- double perovskite Ba2ErSbO6: r²SCAN elastic modulus c11 293 GPa, elastic modulus c12 76.9 GPa, elastic modulus c44 82.6 GPa
- tetragonal Ca2RhIr3Si4 [P-4m2]: r²SCAN elastic modulus c11 215 GPa, elastic modulus c12 137 GPa, elastic modulus c13 131 GPa, elastic modulus c33 213 GPa, elastic modulus c44 52.9 GPa, elastic modulus c66 72.9 GPa
- Ba2PI [R-3m]: r2SCAN+rVV10 elastic modulus c11 53.8 GPa, elastic modulus c12 16.8 GPa, elastic modulus c13 20.5 GPa, elastic modulus c33 43.5 GPa, elastic modulus c44 19.7 GPa, elastic modulus c14 7.8 GPa
- orthorhombic NaCdVO4 [Cmcm]: r²SCAN elastic modulus c11 151 GPa, elastic modulus c12 47.9 GPa, elastic modulus c13 57.1 GPa, elastic modulus c22 149 GPa, elastic modulus c23 76.7 GPa, elastic modulus c33 159 GPa
- MgIr3(SO4)6 [R3]: r²SCAN elastic modulus c15 6.4 GPa
- α-polonium: r2SCAN+rVV10 elastic modulus c11 97.2 GPa, elastic modulus c12 30.5 GPa, elastic modulus c44 2.1 GPa
- tetragonal Rh3Ir2Zn [P4/mmm]: r²SCAN elastic modulus c11 510 GPa, elastic modulus c12 130 GPa, elastic modulus c13 194 GPa, elastic modulus c33 355 GPa, elastic modulus c44 160 GPa, elastic modulus c66 133 GPa
- monoclinic strontium pyroniobate (Sr2Nb2O7) [C2/m]: r²SCAN elastic modulus c46 13.9 GPa
- orthorhombic Nb4Cr2Si5 [Ibam]: r²SCAN elastic modulus c44 113 GPa, elastic modulus c55 109 GPa, elastic modulus c66 116 GPa
- Sr2ZnRuO5 [Cmc21]: r²SCAN elastic modulus c11 256 GPa, elastic modulus c12 51.8 GPa, elastic modulus c13 55.1 GPa, elastic modulus c22 123 GPa, elastic modulus c23 77.4 GPa, elastic modulus c33 125 GPa
- monoclinic CsCdAsS3 [P21/c]: r2SCAN+rVV10 elastic modulus c11 30.8 GPa, elastic modulus c12 4.7 GPa, elastic modulus c13 15.4 GPa, elastic modulus c22 43.1 GPa, elastic modulus c23 12.5 GPa, elastic modulus c33 36.3 GPa
- CdAs2 [I4122]: r2SCAN+rVV10 elastic modulus c11 54.3 GPa, elastic modulus c12 42.5 GPa, elastic modulus c13 37.4 GPa, elastic modulus c33 96.4 GPa, elastic modulus c44 35.2 GPa, elastic modulus c66 35.7 GPa
- triclinic C14H12O5S [P-1]: r2SCAN+rVV10 elastic modulus c45 -1.6 GPa, elastic modulus c46 -0.2 GPa, elastic modulus c56 0.5 GPa
- orthorhombic IrGa2Sn [Cmcm]: r²SCAN elastic modulus c44 50.6 GPa, elastic modulus c55 64.6 GPa, elastic modulus c66 30.3 GPa
- monoclinic Ga3AsS3 [Cm]: r²SCAN elastic modulus c44 33.6 GPa, elastic modulus c55 20.5 GPa, elastic modulus c66 18.8 GPa, elastic modulus c15 -2.4 GPa, elastic modulus c25 2.6 GPa, elastic modulus c35 -13.3 GPa
- monoclinic Zn(NO3)2·2H2O [P21/c]: r2SCAN+rVV10 elastic modulus c44 25.0 GPa, elastic modulus c55 23.7 GPa, elastic modulus c66 14.5 GPa, elastic modulus c15 -4.7 GPa, elastic modulus c25 1.6 GPa, elastic modulus c35 -3.9 GPa
- monoclinic LaAuS2 [P21/m]: r2SCAN+rVV10 elastic modulus c46 -0.9 GPa
- monoclinic NiAu2Sn4 [C2/m]: r²SCAN elastic modulus c44 48.2 GPa, elastic modulus c55 36.3 GPa, elastic modulus c66 34.4 GPa, elastic modulus c15 -18.1 GPa, elastic modulus c25 2.9 GPa, elastic modulus c35 15.1 GPa
- monoclinic SrMn3(P2O7)2 [P21/c]: r2SCAN+U elastic modulus c44 47.3 GPa, elastic modulus c55 47.2 GPa, elastic modulus c66 47.3 GPa, elastic modulus c15 -3.6 GPa, elastic modulus c25 10.2 GPa, elastic modulus c35 7.0 GPa
- monoclinic RhSnS [P21/c]: r²SCAN elastic modulus c11 225 GPa, elastic modulus c12 78.7 GPa, elastic modulus c13 69.5 GPa, elastic modulus c22 253 GPa, elastic modulus c23 66.9 GPa, elastic modulus c33 226 GPa
- MnSnO4 [I-4m2]: r2SCAN+U elastic modulus c11 342 GPa, elastic modulus c12 79.6 GPa, elastic modulus c13 113 GPa, elastic modulus c33 249 GPa, elastic modulus c44 39.4 GPa, elastic modulus c66 48.6 GPa
- orthorhombic Fe3Co3Ni2 [Immm]: r²SCAN elastic modulus c11 258 GPa, elastic modulus c12 175 GPa, elastic modulus c13 184 GPa, elastic modulus c22 344 GPa, elastic modulus c23 60.7 GPa, elastic modulus c33 365 GPa
- orthorhombic lead monoxide (PbO) [Pmn21]: r2SCAN+rVV10 elastic modulus c44 8.2 GPa, elastic modulus c55 5.7 GPa, elastic modulus c66 6.9 GPa
- monoclinic C2H6O6P2Pu [P21/c]: r2SCAN+rVV10 elastic modulus c44 19.4 GPa, elastic modulus c55 7.9 GPa, elastic modulus c66 6.2 GPa, elastic modulus c15 1.4 GPa, elastic modulus c25 -4.8 GPa, elastic modulus c35 0.8 GPa
- monoclinic MnAsSe [P21/c]: r²SCAN elastic modulus c44 42.0 GPa, elastic modulus c55 24.6 GPa, elastic modulus c66 23.0 GPa, elastic modulus c15 1.2 GPa, elastic modulus c25 -1.6 GPa, elastic modulus c35 2.1 GPa
- monoclinic C10H10CoN4O4 [P21/c]: r2SCAN+rVV10 elastic modulus c44 20.1 GPa, elastic modulus c55 21.9 GPa, elastic modulus c66 13.0 GPa, elastic modulus c15 16.0 GPa, elastic modulus c25 0.6 GPa, elastic modulus c35 24.6 GPa
- orthorhombic Rh3Zn2Si [Cmmm]: r²SCAN elastic modulus c44 102 GPa, elastic modulus c55 100 GPa, elastic modulus c66 87.9 GPa
- triclinic SbOF3 [P-1]: r2SCAN+rVV10 elastic modulus c24 -1.4 GPa, elastic modulus c25 -14.3 GPa, elastic modulus c26 -6.7 GPa, elastic modulus c34 -1.9 GPa, elastic modulus c35 -25.0 GPa, elastic modulus c36 -4.9 GPa
- orthorhombic Zr5Ga2Si2 [Cmce]: r²SCAN (remark: elastically unstable) elastic modulus c11 226 GPa, elastic modulus c12 62.6 GPa, elastic modulus c13 69.6 GPa, elastic modulus c22 227 GPa, elastic modulus c23 68.2 GPa, elastic modulus c33 235 GPa
- monoclinic barium tellurite (BaTeO3) [P21/m]: r²SCAN elastic modulus c44 14.1 GPa, elastic modulus c55 22.9 GPa, elastic modulus c66 38.3 GPa, elastic modulus c15 5.5 GPa, elastic modulus c25 5.1 GPa, elastic modulus c35 5.4 GPa
- BiZnFeO5 [P21/c]: r2SCAN+U elastic modulus c46 0.5 GPa
- orthorhombic CsMgAuS2 [Cmme]: r2SCAN+rVV10 elastic modulus c11 54.5 GPa, elastic modulus c12 9.6 GPa, elastic modulus c13 17.8 GPa, elastic modulus c22 46.7 GPa, elastic modulus c23 25.3 GPa, elastic modulus c33 45.4 GPa